| Crystal | Space group | Case | Theory | Remark | ΔE_f [eV] |
|---|---|---|---|---|---|
| CsLa2CuSe4 | Cmcm, #63 | neutral lanthanum self-interstitial, 32-atom supercell, referenced to the pure elements | DFT-PBEsol | doubtful | 1.49 |
| NaGeBiTe3 | P3m1, #156 | neutral bismuth self-interstitial, 24-atom supercell, referenced to the pure elements | hybrid DFT (HSE06) | doubtful: it includes the strain energy of another functional's geometry | 3.00 |
| Cd6S5Se | Pmmm, #47 | neutral cadmium self-interstitial, 24-atom supercell, referenced to the pure elements | r2SCAN+rVV10 | doubtful: it includes the strain energy of another functional's geometry | 2.52 |
| NaTi5Se8 | C2/m | neutral Se interstitial, 28-atom cell, from the pure elements | DFT (r2SCAN) | - | 1.08 |
| Cu2HgSnS2Se2 | C2, #5 | neutral tin antisite on the mercury site, 32-atom supercell, referenced to the pure elements | BEEF-vdW | doubtful: it includes the strain energy of another functional's geometry | 0.15 |
| Pt4SSe4Te3 | Cm | neutral Pt vacancy (next to 5 Se and 1 Te), 24-atom cell, from the pure elements | MACE-MPA-0 (machine-learned potential) | doubtful: it includes the strain energy of another functional's geometry | 2.18 |
| Ti2PtNiAl2 | P-6m2 | neutral Ti-on-Pt antisite, 36-atom cell, from the pure elements | DFT-PBEsol | doubtful | 2.21 |
| Ga3AlNP3 | P3m1, #156 | neutral gallium antisite on the aluminum site, 32-atom supercell, referenced to the pure elements | DFT-PBEsol | - | 0.32 |